Calculated properties

clean Ge(100)-p(2×2) buckled-dimer surface after addition of 12.5 Br atoms per nm², recoil ejection of GeBr2 from the surface, COM kick to GeBr2 along the outward normal, E_recoil = 3.29 eV, 2 Ge-Ge bonds to slab, group's Ge at depth 1.57 Å from topmost atom, A_cell = 1.28 nm², T = 0 K, one run by r²SCAN molecular dynamics -> attractive force drawing GeBr2 back to the surface after 410.79 fs 0.12 eV/Å, attractive force drawing GeBr2 back to the surface after 500.79 fs 0.01 eV/Å, attractive force drawing GeBr2 back to the surface after 590.79 fs 0.05 eV/Å, attractive force drawing GeBr2 back to the surface after 686.79 fs 0.07 eV/Å